TlBiO2 in No. 13 by HSE06 with spin-orbit coupling -> HSE06 VBM valley splitting 0.000 meV, Rashba character of the spin texture around the conduction band minimum in HSE06 0.00 %, Rashba contribution to the spin texture at the valence band edge (HSE06) 0.00 %
LuBiB15C11N15H26Te3 in No. 1 by HSE06 with spin-orbit coupling -> HSE06 VBM valley splitting 0.000 meV, Eg^dir − Eg (HSE06+SOC) 0.02 eV
CO2 in No. 205 by HSE06 with spin-orbit coupling -> HSE06 VBM valley splitting 0.000 meV, Rashba character of the spin texture around the conduction band minimum in HSE06 0.00 %, Rashba contribution to the spin texture at the valence band edge (HSE06) 0.00 %
PbYBiZrO6 in No. 2 by HSE06 with spin-orbit coupling -> HSE06 VBM valley splitting 0.000 meV, Rashba character of the spin texture around the conduction band minimum in HSE06 0.00 %, Rashba contribution to the spin texture at the valence band edge (HSE06) 0.00 %